| Crystal | System | Theory | Remark | Core-level Ru 3d5/2 binding energy (from the Fermi level, calibrated to one measured line) [eV] | Core-level Ru 3d5/2 binding-energy shift (relative to the substrate's own line) [eV] | Initial-state part of the Ru 3d5/2 shift (relative to the substrate's own line) [eV] | Final-state (screening) part of the Ru 3d5/2 shift (relative to the substrate's own line) [eV] |
|---|---|---|---|---|---|---|---|
| pristine ruthenium (0001) substrate | surface Ru atom (bonded to H and 9 Ru; level with the adsorbate-free surface's top heavy atom) beside reacted SiMe3(OEt) (split into C4H11OSi (on Ru) and CH3 (on Ru)), adsorbed at an areal density of 0.99/nm² | r2SCAN ΔSCF on r2SCAN+rVV10 geometries | its lab check passed, but had no case like this; other products may be lower | 279.69 | -0.30 | -0.25 | -0.05 |